We ran PET-MAD, by classical dynamics at 300 K on CoAlSi (Pnma) (temperature: 1600) and found that its linear thermal expansion at 300 K in dynamics under a universal potential is 10.7 10⁻⁶/K.